According to r²SCAN+rVV10, Pm-3m CuAu3(111)/Fm-3m TbAs(100) has an ideal work of separation of 1.63 J/m², a smallest cross-interface atomic separation of 2.53 Å and a contact potential of 1.11 eV.

According to r²SCAN+rVV10, P63/mmc Co(0001)/P21/c As2Se3(010) (remark: this method failed a lab check: work of separation) has an ideal work of separation of 1.59 J/m².

According to r²SCAN+rVV10, F-43m GaP(100)/P42/nmc ZrO2(001), fit 2 has an ideal work of separation of 0.561 J/m², a smallest cross-interface atomic separation of 1.94 Å and an interface dipole potential of 0.583 eV.

According to r²SCAN+rVV10, Pm-3m RuAl(111)/P42/mnm MoO2(101) has an ideal work of separation of 3.28 J/m² and a smallest cross-interface atomic separation of 1.89 Å.

According to r²SCAN+rVV10, Fm-3m CaF2(111)/C2/c BiVO4(110) has an ideal work of separation of 0.409 J/m², a smallest cross-interface atomic separation of 2.40 Å and an interface dipole potential of 0.224 eV.

According to r²SCAN+rVV10, R32 Ni3Se2(10-11)/I4mm Pb2ZrTiO6(110) [perovskite (100)] (remark: this method failed a lab check: work of separation) has an ideal work of separation of 0.765 J/m².

At the r²SCAN+rVV10 level, Pmmn Ag3Sn(100) on P63/mmc ScAl3C3(0001) (remark: this method failed a lab check: work of separation) shows an ideal work of separation of 1.68 J/m².

According to r²SCAN+rVV10, P63/mmc Hf(0001) on R-3c Al2O3(0001) (remark: this method failed a lab check: work of separation) has an ideal work of separation of 1.73 J/m².

At the r²SCAN+rVV10 level, I41/amd WB(001)/Cmc21 Cs2S3(010) (remark: this method failed a lab check: work of separation) shows an ideal work of separation of 0.488 J/m².

At the r²SCAN+rVV10 level, P4/mbm YB4(100)/I41/a SrZnF4(112) (remark: this method failed a lab check: work of separation) shows an ideal work of separation of 1.58 J/m².

According to r²SCAN+rVV10, Pm-3m LaPb3(100) on Fm-3m TaN(100) has an ideal work of separation of 1.53 J/m², a smallest cross-interface atomic separation of 2.59 Å and a contact potential of 0.106 eV.

According to r²SCAN+rVV10, C2/c Cu6Sn5(001)/P63/mmc Dy(10-10) has an ideal work of separation of 2.79 J/m², a smallest cross-interface atomic separation of 2.65 Å and a contact potential of 0.970 eV.

At the r²SCAN+rVV10 level, Fm-3m Al(111) on Cmcm HfGe2(021) shows an ideal work of separation of 1.62 J/m², a smallest cross-interface atomic separation of 2.45 Å and a contact potential of -0.537 eV.

At the r²SCAN+rVV10 level, I222 Ag2BaSnSe4(001)/C2/c BiVO4(010) shows an ideal work of separation of 0.528 J/m², a smallest cross-interface atomic separation of 2.51 Å and an interface dipole potential of -0.489 eV.

According to r²SCAN+rVV10, I-42d CuAlSe2(110)/Ia-3 Gd2O3(110) has an ideal work of separation of 1.63 J/m², a smallest cross-interface atomic separation of 1.76 Å and an interface dipole potential of 3.32 eV.

At the r²SCAN+rVV10 level, P21/c MoO2(100)/Pnma TiSi(110), fit 2 shows an ideal work of separation of 1.93 J/m², a smallest cross-interface atomic separation of 1.90 Å and a contact potential of -0.0612 eV.

At the r²SCAN+rVV10 level, Fm-3m YP(100)/I4/mmm TiGa3(001) shows an ideal work of separation of 1.63 J/m², a smallest cross-interface atomic separation of 2.46 Å and a contact potential of -0.188 eV.

At the r²SCAN+rVV10 level, I4/mcm W2B(001)/Fm-3m Cu(100), fit 3 shows an ideal work of separation of 4.22 J/m², a smallest cross-interface atomic separation of 2.56 Å and a contact potential of 0.773 eV.

At the r²SCAN+rVV10 level, Im-3m Ta(111) on R-3m RbTmS2(0001), fit 2 (remark: this method failed a lab check: work of separation) shows an ideal work of separation of 0.310 J/m².

At the r²SCAN+rVV10 level, I4/mcm Mo5Ge3(100)/Fm-3m Cu(100), fit 2 shows an ideal work of separation of 2.54 J/m², a smallest cross-interface atomic separation of 2.48 Å and a contact potential of -0.547 eV.

According to r²SCAN+rVV10, P63mc AlN(0001)A on P-3m1 SrMg2N2(0001) has an ideal work of separation of 2.44 J/m², a smallest cross-interface atomic separation of 1.93 Å and an interface dipole potential of 0.185 eV.

According to r²SCAN+rVV10, Pm-3m RuAl(100)/Pm-3m Ti3InN(100) has an ideal work of separation of 7.22 J/m², a smallest cross-interface atomic separation of 2.05 Å and a contact potential of 0.951 eV.

According to r²SCAN+rVV10, Pm-3m TbMg(100) on I-42m Cu2ZnGeSe4(001) (remark: this method failed a lab check: work of separation) has an ideal work of separation of 2.99 J/m².

According to r²SCAN+rVV10, P-62m SrP(10-10)/F-43m BAs(110) has an ideal work of separation of 1.46 J/m², a smallest cross-interface atomic separation of 2.04 Å and an interface dipole potential of -2.46 eV.